Simulation summary

When 7.6×10²⁰ cm⁻³ O-doped SiC (polytype 3C, F-43m, Si-site dopant fraction 1.56%) (neutral dopant superlattice, r2SCAN cell parameters of the undoped host, mm2 (C_2v) symmetry at the dopant, SOC excluded) is calculated with r2SCAN (remark: not checked against measurements), the O share of the CB edge is 1.0 % and the energy of the minority-spin conduction band edge relative to the majority-spin edge is -0.010 eV.